Compound  Space group  System  Functional  Electron work function [eV]
Cu3In  I4/mmm, no. 139  (100)-oriented surface, 5.7 Å film  GGA-PBEsol  4.49